Crystal, Symmetry, Method, Result
TlPbUBr6, P-31c, r2SCAN+U, magnetic moment at the U site 2.79 μB
tetragonal Mg30MnAlO32, P4/mmm, r2SCAN+U, magnetic moment at the Mn site 3.39 μB
monoclinic La2AgSn, P21/m, r2SCAN meta-GGA, magnetic moment at the Sn site -0.03 μB
rhombohedral K3Mn2Br8, R-3m, r2SCAN+U+rVV10, magnetic moment at the Mn site 4.23 μB
monoclinic MnRhTiS4, Cm, r2SCAN meta-GGA, magnetic moment at the Mn site 4.08 μB; magnetic moment at the Rh site -0.25 μB; magnetic moment at the Ti site -0.09 μB
orthorhombic Nb12VSn3, Pmmm, r2SCAN meta-GGA, magnetic moment at the V site 0.86 μB
monoclinic Rb2CdUTe4, P2/m, r2SCAN+rVV10, magnetic moment at the U site 2.23 μB
hexagonal U3CrSb5, P63/mcm, r2SCAN meta-GGA, magnetic moment at the U site 2.47 μB; magnetic moment at the Cr site 3.53 μB
tetragonal Cu3S2, P-421m, r2SCAN meta-GGA, magnetic moment at the S site 0.10 μB
orthorhombic PbMnO(BO3), Pnma, r2SCAN+U, magnetic moment at the Mn site 3.33 μB
orthorhombic Ca2RhIrZn, Imm2, r2SCAN meta-GGA, magnetic moment at the Rh site 0.34 μB; magnetic moment at the Ir site 0.28 μB
cubic LaPd4Bi, F-43m, r2SCAN meta-GGA, magnetic moment at the Pd site 0.10 μB; magnetic moment at the Bi site 0.05 μB